Bi2S2BrCl (Pmn21) | PBE+D3(BJ) | hole mass (harmonic mean over directions): 0.765 m_e | energy of mixing from BiSBr and BiSCl in the Pnma structure: 1.777 meV/atom
Al4P3As (Amm2) | PBE+D3 | hole mass (harmonic mean over directions): 0.311 m_e